crystal, system, method, remark, initial-state O 1s binding energy relative to the average for oxygen in the defect-free film [eV], initial-state ΔBE(O 1s) vs. the same atom without the defect [eV]
low-density amorphous structure of InGaZnO4 at 5.53 grams per cubic centimetre, "O atom (bonded to 2 In, 1 Ga and 1 Zn; 3.00 Å from the defect) at interstitial H (charge +1; as a hydroxyl; nearest metals Ga at 2.4 Å, Ga at 2.6 Å, Zn at 2.6 Å, Zn at 2.9 Å and Ga at 3.0 Å)", DFT-r2SCAN, "not checked against measurements; a learned potential made the glass; without the cell's charged background, about 0.2 eV higher per unit of positive charge; with the core hole its sign may differ", 0.06, 0.18